r²SCAN+rVV10 predicts that the reaction Mo(cht)(CO)3 → Mo(cht)(CO)2* + CO (Mo(cht)(CO)3 = tricarbonyl(cycloheptatriene)molybdenum) on H/O/TiN(111) with a full O layer on the next-layer N sites and an H:O ratio of 1:3, H sitting on O (0.93 nm² periodic slab model) has a zero-point energy correction to the transition-state energy relative to the separated reactants of -0.03 eV.